DFT results

compound	case	method	shortest bond from adsorbate Co to surface Co [Å]	shortest bond from adsorbate Co to surface Al [Å]	shortest bond from adsorbate Cl to surface Co [Å]	shortest bond from adsorbate Cl to surface Al [Å]	longest Co-Cl bond length within the adsorbate [Å]
CoCl2 adsorbed on Al/Co-terminated CoAl(110) precovered with 3.3 CH3CH(CH2)CH3 per nm²	0.91 nm² cell	rev-vdW-DF2	2.23	2.56	2.34	2.49	2.42